Compound	System	Method	Remark	Bond dissociation energy at 0 K [eV]
gas-phase dissociation c-C4F8 → c-C4F7 + F	parent molecule: octafluorocyclobutane	B2GP-PLYP-D3(BJ)//ωB97X-D3(BJ)	not checked against measurements	4.77
gas-phase dissociation Ga(tBu)2 → Ga(tBu) + tBu	-	ωB97M-V//ωB97X-D3(BJ)	not checked against measurements	0.95
the gas-phase dissociation SnH3(vinyl) → SnH3 + C2H3	-	B2GP-PLYP-D3(BJ)//ωB97X-D3(BJ)	not checked against measurements	3.25
unimolecular decomposition of HNO(g) to NH(g) and O(g)	-	ωB97M-V//ωB97X-D3(BJ)	not checked against measurements	5.09